DFT results

dolomite (CaMg(CO3)2) by AFQMC on cohesion (with the RPA's size correction) -> cohesive energy by AFQMC 5.84 eV per atom, share of the cohesive energy that comes from correlation 33 %